Within r²SCAN+rVV10 with HSE06 band edges, Br on S's site in Ge4SeS3 (space group P-1) (an ordered alloy, on the 2i site with 3 Ge neighbours at a mean 2.44 Å) (remark: this method missed its lab check) is found to have a transition level ε(1+/1-) measured from the VBM of 1.40 eV and a transition level ε(1+/1-) measured down from the CBM of 0.22 eV. Within DFT (r2SCAN), a Zn atom (with a share of the trapped electrons; neighbours O at 1.98, 2.01 and 2.08 Å; nearest metal Ga at 2.50 Å; 1.42 Å from the defect) at an O vacancy with one H 2.4 Å away (charge -1; as H on metal; the missing O was bonded to 2 Ga and 1 Zn; the metals nearest to the vacant site are Zn at 1.4 Å, Ga at 1.4 Å, Ga at 2.0 Å, Zn at 3.4 Å and Zn at 3.7 Å) in melt-quenched amorphous InGaZnO4 (quench rate 3 K/ps) (remark: a learned potential made the glass; it may ionize in a larger cell; metals trap two of the electrons, and in HSE06 such forms are almost never as stable as charge +1) is found to have a change in s-orbital occupation in the atomic sphere relative to the same atom in the defect-free structure of 0.05. gaseous BMe2Cl (name: chlorodimethylborane) was studied in binary-encounter-Bethe (BEB) theory on G0W0 levels//ωB97X-D3(BJ) (remark: not checked against measurements), where its Maxwellian electron-impact ionization rate coefficient at T_e = 2 eV equals 1.7e-16 m³/s, its Maxwellian electron-impact ionization rate coefficient at T_e = 3 eV equals 1.7e-15 m³/s, its Maxwellian electron-impact ionization rate coefficient at T_e = 5 eV equals 1.4e-14 m³/s and its Maxwellian electron-impact ionization rate coefficient at T_e = 10 eV equals 7.8e-14 m³/s. Within r²SCAN+rVV10, sphalerite-structure BeO:Mg (33.3 at.% of cations) (stress-free, one quasi-random Be32Mg16O48 cell) is found to have an average Bader charge of Be of 1.76 e, an average Bader charge of Mg of 1.72 e and an average Bader charge of O of -1.75 e. gaseous GaMeBr (name: bromo(methyl)gallium) was studied in G0W0@ωB97X-D3(BJ)//ωB97X-D3(BJ) (remark: not checked against measurements), where its binding energy of occupied level 7, counted from the highest, with levels of like energy grouped equals 13.7 eV, its binding energy of occupied level 8, counted from the highest, with levels of like energy grouped equals 14.5 eV, its binding energy of occupied level 9, counted from the highest, with levels of like energy grouped equals 14.6 eV, its binding energy of occupied level 10, counted from the highest, with levels of like energy grouped equals 22.6 eV, its binding energy of occupied level 11, counted from the highest, with levels of like energy grouped equals 23.4 eV and its binding energy of occupied level 12, counted from the highest, with levels of like energy grouped equals 26.7 eV. Ti(OiPr)4 adsorbed on Si0.5Ge0.5(100), with OH on each dimer's Si and H on its Ge, on alternate sides of the row (coverage 0.41 per nm², intact) was studied in r²SCAN+rVV10 (remark: not checked against measurements; one random arrangement of the alloy), where its adsorption energy, negative when adsorption is favourable equals -1.30 eV. Within HISS, interstitial H near the interface of amorphous La2O3 on amorphous SiO2 (3.0 Å into the amorphous La2O3 from interface 2, bonded to 1 La + 1 O at charge +1, bonded to 3 La at charge -1) (remark: one site in one model; one charge is only metastable; the H stays a proton, with its electrons on the stack's own atoms; not converged with the cell's size; its depth differs with its charge; the same calculation in HSE06 missed its lab check) is found to have an ε(+1/0) − E_VBM, a-La2O3 of 5.36 eV. Within DFT (r2SCAN), an O atom (bonded to 2 In and 1 Ga; 2.86 Å from the defect) at interstitial H (charge -1; as H on metal; nearest metals Ga at 1.6 Å, In at 2.1 Å, Ga at 3.0 Å, Ga at 3.1 Å and Ga at 3.4 Å) in non-crystalline In-Ga oxide of metal composition In:Ga = 2:1 (remark: such values missed their lab check; a learned potential made the glass; usually not the lowest form at this charge) is found to have a ¹⁷O quadrupole coupling C_Q (eQV_zz/h) of 5.31 MHz and a quadrupolar asymmetry parameter η_Q of 0.86. solid MnSn(C12H26N2)(C5H5)(CO)2 (C12H26N2 has SMILES CC([N-]C(C)(C)C)C(C)[N-]C(C)(C)C) (molecular crystal, space group P21/c, 4 formula units per primitive cell, an ordered model of a disordered crystal) was studied in rev-vdW-DF2, where its average Mn–C bond length equals 2.032 angstrom, its average Sn–N bond length equals 2.048 angstrom, its average Mn–Sn bond length equals 2.486 angstrom, its shortest non-bonded O...H distance between molecules equals 2.40 angstrom, its min. intermol. H-H dist. equals 2.12 angstrom and its shortest non-bonded C...H distance between molecules equals 2.74 angstrom. Within DFT (r2SCAN), chlorine diffusing interstitially in iridium oxide (space group No. 136) (at rest Cl takes a site of O and pushes that atom out, at the highest saddle for diffusion along [001], Cl next to 6 O and 6 Ir) is found to have a closest Cl-O contact of 2.27 angstrom, a closest Cl-Ir contact of 2.31 angstrom, a distance from Cl to the nearest ideal O lattice site of 1.64 angstrom and a jump length of Cl of 1.43 angstrom. Within r²SCAN ΔSCF on r²SCAN+rVV10 geometries, an O atom (bonded to C, and to Hf of the surface; O-C 1.16 Å, O-surface Hf 2.50 Å) of intact adsorbed Co(CO)3(NO) on hydroxylated monoclinic HfO2(-111), with 2.3 terminal OH and 2.3 bridging OH per nm² (coverage 0.76 per nm²) (remark: not checked against measurements; a bond of the surface opens) is found to have an O 1s binding energy minus that of O bonded to C in gaseous Co(CO)3(NO) of -1.66 eV, an O 1s CLS in the initial-state approximation, relative to O bonded to C in isolated Co(CO)3(NO) molecules of -0.24 eV and an O 1s BE shift due to final-state effects, referenced to O bound to C in Co(CO)3(NO) vapor of -1.42 eV. Within DFT (r2SCAN), the polar Pca2₁ phase of Hf0.75Zr0.25O2 with 3.12 cat.% Sr and compensating vacancies on 1.56% of O sites (stress-free, one quasi-random Hf23Zr8SrO63 cell, uniform polarization reversal with oxygen crossing the cation planes, through Pbcm) (remark: not checked against measurements) is found to have a switching barrier E_b of 163.7 meV per formula unit, a ΔE(reversed − initial), same dopant site occupancy of -1.5 meV per formula unit and a P_s along c (ΔP/2) of 66.6 μC/cm2. A silver interstitial defect in gallium phosphide (in the lowest form on its migration path) was studied in hybrid DFT (HSE06) (remark: a rival form or path lies close; not checked against measurements), where its trace of the relaxation volume tensor for q = +1, E_F at the VBM equals 17.9 Å3 and its relaxation volume of the defect with charge +1, electron chemical potential at the CBM equals 14.7 Å3. Within PW6B95-D3(BJ)//ωB97X-D3(BJ), the gas-phase reaction SiH2Cl2 + CH3C(O)OH → SiH2ClOC(CH3)(O) + HCl is found to have a ΔH_r(T = 298 K) of 3.1 kJ/mol. Within hybrid DFT (HSE06), interstitial O in the near-interface region of the SiO2/GaN(1-100) system (0.7 Å into the amorphous SiO2 from interface 1, bonded to 2 Ga + 1 Si at charge +2, bonded to 1 Ga + 1 Si at charge -2, Fermi level at the VBM of GaN, against O2 molecules) (remark: one site in one model; includes a wider rearrangement of the stack; the defect moves or rebonds away from this site; not checked against measurements) is found to have an E_form(q = +2) of -1.79 eV and an E_form(q = +1) of -0.81 eV. the aqueous conversion of [Hf(C2H3O2)2(OH)3(H2O)]⁻ (pentagonal bipyramidal, singlet, ligand bound by 3 carboxyl O) to [Hf(C2H3O2)2(OH)3(H2O)]⁻ (octahedral, singlet, ligand bound by 2 carboxyl O) (ligand, in any protonation state: acetate) was studied in ωB97M-V/SMD//B3LYP-D4 with no outer waters (remark: not checked against measurements), where its change in standard Gibbs free energy at 25 °C equals -5.5 kJ/mol.